First-principles data

| Compound | Space group | Functional | Result |
|---|---|---|---|
| Cd1 F6 Mo1 Rb1 | Imma, orthorhombic | r2SCAN+U | c-axis hole effective mass 41 m_0 |
| Ga1 Ge1 Te2 Y4 | P2/m, monoclinic | r2SCAN+rVV10 | imaginary part of the dielectric constant due to interband transitions at 0.5 eV 32; imaginary part of the dielectric constant due to interband transitions at 0.75 eV 22; imaginary part of the dielectric constant due to interband transitions at 1 eV 16; imaginary part of the dielectric constant due to interband transitions at 1.25 eV 13; imaginary part of the dielectric constant due to interband transitions at 1.5 eV 11; imaginary part of the dielectric constant due to interband transitions at 2 eV 8.1 |
| Cs1 F6 Mg1 U1 | Imma, orthorhombic | r2SCAN+U | principal component of the electric field gradient at the cesium site 6.16 ×10²¹ V/m²; η_Q(Cs) 0.86; abs(C_Q) for Cs 0.511 MHz; Cs NQR frequency ν_NQR (highest line) 0.101 MHz; principal component of the electric field gradient at the magnesium site 1.44 ×10²¹ V/m²; η_Q(Mg) 0.31 |
| Ca2Cr(PO4)2·2H2O | P-1, triclinic | r2SCAN+U | electron eff. mass (8° off the (100) normal) 14 m_0; effective electron mass at 9° to the c direction 23 m_0 |
| Ni1 Zn16 Zr2 | R3m, rhombohedral | r2SCAN meta-GGA | wavelength of the dip in R(λ) 530 nm; reflectance at the local minimum of the reflection spectrum 49 % |
| F3 O1 P1 | P-3m1, trigonal | r2SCAN+rVV10 | density of states effective mass for electrons 0.64 m_0; effective DOS N_c (T = 300 K) 1.3e+19 cm⁻³; gap to the next-higher conduction band 3.02 eV; valence-band hole effective mass 38 m_0; density-of-states mass m_d* for holes 26 m_0; effective density of states for holes at T = 300 K 3.4e+21 cm⁻³ |
| In7AlP8 | F-43m | HSE06 hybrid DFT | computed band gap with SOC 1.67 eV |
| La1 O1 P1 Ru1 | P4/nmm, tetragonal | r2SCAN meta-GGA | absorption cross section per particle volume (C_abs/V) for a small sphere immersed in water, 400 to 700 nm 15 μm²/μm³; absorption cross section per particle volume (C_abs/V) for a small sphere immersed in water, 700 to 1350 nm 2.5 μm²/μm³ |